When a neutral Ge vacancy (site 4 of 4) in Sn5Ge7 (P2) (24-atom cell) is calculated with HSE06, the mean density of states in a window of roughly ±0.4 eV centred on EF is 0.196 states/eV per atom. We ran MVS on a silicon atom occupying an arsenic lattice site in ordered YAs0.25Sb0.75 (Cmmm) (1 in 4) and found that its mean density of states in a window of roughly ±0.4 eV centred on EF is 0.153 states/eV per atom. We ran MACE-MPA-0+D3(BJ) (machine-learned potential) on Ba1 Br5 P1 Sr3 (Imm2) and found that its arithmetic mean of the Voigt and Reuss shear moduli is 15.74 GPa, its aggregate Young's modulus Y (VRH) is 40.08 GPa, its maximum zone-centre phonon frequency ω_max of the modelled cell is 226.1 1/cm, its VRH Poisson's ratio is 0.273, its polycrystalline P-wave velocity is 3.523 km/s and its isotropic aggregate VS is 1.968 km/s. When a neutral In vacancy (site 1 of 4) in In2AlAsSb2 (Pm) (24-atom cell) is calculated with optB88-vdW, the calculated E_gap (HOMO-LUMO) is 0.000 eV. We ran PBEsol on Ir1 Ni5 (10-10) (P-62m) (11.3 Å film) and found that its γ_surf is 2.51 J m-2. We ran HSE06 on the (100) surface of orthorhombic LaTiO3 (Pnma) (5.6 Å film) (remark: doubtful: it includes the strain energy of another functional's geometry) and found that its γ_surf is 1.03 J m-2. When a neutral vacancy on the tellurium sublattice (site 2 of 2) in ordered LaTe0.75S0.25 (R-3m) (32-atom cell, from the pure elements) is calculated with HSE06 (remark: doubtful: it includes the strain energy of another functional's geometry), the defect formation enthalpy ΔHf is 4.06 eV. We ran r2SCAN on a neutral Ba vacancy (next to 2 S, 3 Se and 1 Te) in Ba6SSe3Te2 (C2/m) (36-atom cell) and found that its mean radial displacement of the defect's first coordination shell (positive outward) is 0.206 Å and its maximum change in position of a host atom is 0.304 Å.